{"compound": "SiO₂ with an amorphous structure", "system": "one HCl molecule, single-cell bottleneck in a ring containing 9 silicon and 9 oxygen atoms, center-to-nearest-atom distance 2.51 Å in the pristine glass, closest approach 1.70 Å between H and O", "method": "rev-vdW-DF2 on r2SCAN+rVV10 geometries", "remark": "not checked against measurements; a learned potential made the glass", "barrier to permeation (highest point of the easiest path through the glass, relative to the free gas) [eV]": 0.23, "barrier to diffusion (highest point of the easiest path through the glass, relative to the lowest site) [eV]": 0.61}